{"compound": "gas-phase ligand exchange between RhCl3 and Zn(C2H5)2 to form Rh(C2H5)Cl2 and Zn(C2H5)Cl", "method": "ωB97M-V//ωB97X-D3(BJ)", "remark": "not checked against measurements; a ground state's spin is unsure", "activation enthalpy at 298 K (from separated reactants, singlet path) [kJ/mol]": -34.3}
{"compound": "gas-phase oxidative addition Pt(acac)2 + SiH4 → PtH(SiH3)(acac)2", "system": "acac: acetylacetonate", "method": "PW6B95-D3(BJ)//ωB97X-D3(BJ)", "remark": "the same calculation in ωB97M-V missed its lab check on activation energies", "activation enthalpy at 298 K (from separated reactants, singlet path) [kJ/mol]": 110.8}
{"compound": "gas-phase reaction CH3CH2SH + cyclo[OSiH2OSiH2OSiH2OSiH2] → CH3CH2SSiH2OSiH2OSiH2OSiH2OH", "system": "second reactant: a molecular model of a siloxane ring of four Si; surface modeled: silica", "method": "PW6B95-D3(BJ)//ωB97X-D3(BJ)", "remark": "not checked against measurements", "activation enthalpy at 298 K (from separated reactants, singlet path) [kJ/mol]": 121.1}
{"compound": "gas-phase abstraction pathway from ZnCl2 + SiH3 to ZnCl + SiH3Cl", "method": "r2SCAN-D4//ωB97X-D3(BJ)", "remark": "the same calculation in ωB97M-V missed its lab check on activation energies", "activation enthalpy at 298 K (from separated reactants, doublet path) [kJ/mol]": -3.0}
{"compound": "gas-phase reaction Al(N(CH3)2)2(dmap) → Al(CH3N(CH3)CH2CH(CH2)O)(N(CH3)2) + HN(CH3)2", "system": "dmap: 1-dimethylamino-2-propoxide", "method": "ωB97M(2)//PBE0-D3(BJ)", "remark": "the same calculation in ωB97M-V missed its lab check on main-group barriers", "activation enthalpy at 298 K (one step) [kJ/mol]": 215.7}
{"compound": "gas-phase reaction CoCp2 + SiH(NH2)3 → CoHCp + Si(NH2)3(cyclo[CHCHCHCHCH])", "system": "second reactant: a molecular model of a hydride on nitride; surface modeled: silicon nitride", "method": "ωB97M-V//ωB97X-D3(BJ)", "remark": "not checked against measurements; the saddle lies below the separated products; another of the model's groups binds in the highest saddle, which may lie too low", "activation enthalpy at 298 K (from separated reactants, doublet path) [kJ/mol]": 111.5}
{"compound": "gas-phase reaction GeH3Me → GeH2 + CH4", "method": "ωB97M-V//PBE0-D3(BJ)", "remark": "this method missed its lab check", "activation enthalpy at 298 K (one step) [kJ/mol]": 255.2, "Gibbs energy of activation at 298 K and 1 bar (one step) [kJ/mol]": 251, "Gibbs energy of activation at 500 K and 1 bar (one step) [kJ/mol]": 248, "Gibbs energy of activation at 700 K and 1 bar (one step) [kJ/mol]": 246}
{"compound": "gas-phase reaction ReO3(OiPr) → ReO3H + Me2CO", "method": "PBE0-D3(BJ)", "remark": "not checked against measurements", "activation enthalpy at 298 K (one step) [kJ/mol]": 205.9, "activation entropy at 298 K and 1 bar (one step) [J/(mol K)]": -12}
{"compound": "gas-phase reaction Ir(MeCp)(chd) + NH3 → Ir(NH2)(chd) + MeCpH", "system": "chd: 1,3-cyclohexadiene", "method": "PBE0-D3(BJ)", "remark": "not checked against measurements; the saddle lies below the separated products; the barrier from the reactants' complex may be much higher", "activation enthalpy at 298 K (one step, from separated reactants) [kJ/mol]": 149.6, "activation entropy at 298 K and 1 bar (one step, from separated reactants) [J/(mol K)]": -156}
{"compound": "gas-phase reaction SiMe3(tBu) → SiHMe3 + Me2C=CH2", "method": "r2SCAN-D4//PBE0-D3(BJ)", "remark": "not checked against measurements", "activation enthalpy at 298 K (one step) [kJ/mol]": 356.7}
{"compound": "gas-phase reaction Si(CH3)2(N(CH3)2)2 + cyclo[NHSiH2NHSiH2] → Si(CH3)2(N(CH3)2)(NHSiH2NHSiH2N(CH3)2)", "system": "second reactant: a molecular model of a silazane ring of two Si; surface modeled: silicon nitride", "method": "r2SCAN-D4//ωB97X-D3(BJ)", "remark": "not checked against measurements; a structure keeps a stray imaginary mode", "activation enthalpy at 298 K (from separated reactants, singlet path) [kJ/mol]": 40.9}
{"compound": "the gas-phase reaction InCl2(StBu) → InCl2(SH) + Me2C=CH2", "method": "PBE0-D3(BJ)", "remark": "not checked against measurements", "activation enthalpy at 298 K (one step) [kJ/mol]": 191.9, "activation entropy at 298 K and 1 bar (one step) [J/(mol K)]": 26}